Computed values

Crystal & System & Functional & Result \\
\hline
gaseous TiPh(OMe)3⁻ & doublet, anion of: trimethoxo(phenyl)titanium & ωB97X-D3(BJ) & Ti(center)–C(ligand) distance 2.166 Å; shortest Ti–O bond length (central atom to ligand) 1.889 Å; max. central atom-ligand distance d(Ti-O) 1.915 Å; smallest ∠(C–Ti–O) 103 deg; largest C–Ti–O bond angle 107 deg; smallest oxygen–titanium–oxygen angle 107 deg \\
gaseous Ti(CH2tBu)Cl3 & name: trichloro(neopentyl)titanium & ωB97X-D3(BJ) & Ti(center)–C(ligand) distance 2.013 Å; Ti(center)–Cl(ligand) distance 2.177 Å; smallest ∠(C–Ti–Cl) 103 deg; largest C–Ti–Cl bond angle 109 deg; smallest chlorine–titanium–chlorine angle 112 deg; maximum bond angle θ(Cl-Ti-Cl) 113 deg \\